First-principles data

At the r2SCAN meta-GGA level, a single platinum impurity atom in Cu3Sn (#194) (remark: it replaces Cu) shows a heat of solution at saturation of 0.51 eV and a change of volume of 3.9 Å³ per solute atom.

At the r²SCAN+rVV10 level, CrSe2 (#194) shows an exfoliation energy of 21.4 meV/Å², an exfoliation energy of 67 meV/atom, a layer ionisation energy of 5.95 eV and a layer electron affinity of 5.43 eV.

At the r²SCAN with HSE06 band edges level, a Sc-on-Au antisite defect in half-Heusler ScAuSn (#216) (in the growth environment that most promotes this defect) (remark: further charges may be stable) shows a formation energy with Fermi level in mid gap of 3.62 eV.

According to r2SCAN meta-GGA, the (0001) surface of Nb10Si7 (P-31m) (ending in half a plane of Nb over 3 Nb) has a surface energy of 2.22 J/m².

At the r²SCAN+rVV10 with HSE06 band edges level, an Al-for-Mg substitution in MgCd2ZnTe4 (#82) (in the growth environment that most promotes this defect) shows a formation energy with Fermi level in mid gap of -0.04 eV.

At the HSE06 hybrid DFT level, a random alloy of Mg0.733Zn0.267SiAs2 (I-42d) shows a calculated band gap with spin-orbit coupling of 1.77 eV and a calculated gap bowing of -0.10 eV.

At the r²SCAN+rVV10 level, the (001) surface plane of C10H8CoN2S2 (#15) (H (out of CHS) termination above H, C, CS (out of CHS) and C) shows an outer atoms move out from slab middle (H) of 0.08 Å.

At the HSE06 hybrid DFT level, Al on Ga's site next to a vacancy of In in InGaZnO4 (P2/m) (an ordered alloy) (remark: Al_Ga–v_In(-2) can rearrange into a lower defect; Al_Ga–v_In can rearrange into a lower defect) shows a transition level above valence band (-2/-3) of 1.48 eV and a transition level below conduction band (-2/-3) of 1.50 eV.

According to DD-RSH-CAM, an Al-for-Mg substitution in SrLaMgTaO6 (#7) (remark: further charges may be stable) has a transition level above valence band (+1/0) of 6.07 eV and a transition level below conduction band (+1/0) of 1.12 eV.

At the r²SCAN+U level, a neutral vacant Fe site in beta-BiFeO3 (Fe-rich limit) (remark: Another defect let the crystal relax to a form that is 4 meV per atom lower, so the crystal is unstable at 0 K) shows a formation energy of 5.78 eV.

According to HSE06 hybrid DFT, a P–vacancy defect pair (P_Si–Va_Si) in zircon (ZrSiO4) (remark: the host may rearrange around P_Si–v_Si(+3); P_Si–v_Si(+3) has rearranged away from the named sites; P_Si–v_Si can rearrange into a lower defect; a lower state of P_Si–v_Si(+3) may be missing; v_Si(0) can rearrange into a lower defect; the host may rearrange around v_Si(0); v_Si can rearrange into a lower defect) has a binding energy (positive if they attract) (Fermi level at the valence band's top) of 1.77 eV.

According to r²SCAN+rVV10, the (100) surface of Sb2SeS2 (Pnma) (ending in S over SbS, from the bulk band edges) has an ionization energy of 5.03 eV.